Simulation summary

When Zn-site-doped ZnO (P63mc, [Ge]/([Ge]+[Zn]) = 2.78%, N_Ge = 1.2×10²¹ cm⁻³) (ordered array of charge-neutral dopants, undoped r2SCAN cell parameters, dopant point group 3m) is calculated with r²SCAN (remark: not checked against measurements), the mean bond distance between the germanium atom and its first neighbours is 1.819 Å, the shortest Ge nearest-neighbor distance is 1.818 Å, the longest bond length around Ge is 1.820 Å, the magnitude of the Ge off-centring from the lattice site is 0.00 Å and the avg. NN bond length of the replaced host atom (undoped) is 1.973 Å.

We ran r²SCAN on Ge-doped InP (F-43m, 6.25% of In sites substituted, 1.2×10²¹ cm⁻³) (ordered array of neutral impurities with -43m local symmetry, at the pure host's r2SCAN+rVV10 lattice parameters) (remark: not checked against measurements) and found that its mean bond distance between the germanium atom and its first neighbours is 2.448 Å, its magnitude of the Ge off-centring from the lattice site is 0.00 Å and its avg. NN bond length of the replaced host atom (undoped) is 2.549 Å.

When Ge-substituted 4H-SiC (P63mc, dopant concentration 7.6×10²⁰ cm⁻³, 1.56% of Si positions) (periodic array of neutral dopants, site beside 4 C (hexagonal), at the undoped r2SCAN lattice, site symmetry 3m) is calculated with r²SCAN (remark: not checked against measurements; another form is close in energy, and other methods may prefer it), the mean bond distance between the germanium atom and its first neighbours is 1.959 Å, the shortest Ge nearest-neighbor distance is 1.957 Å, the longest bond length around Ge is 1.966 Å, the magnitude of the Ge off-centring from the lattice site is 0.00 Å, the avg. NN bond length of the replaced host atom (undoped) is 1.888 Å and the ⟨Δa/a⟩ expected on full cell relaxation is 0.077 %.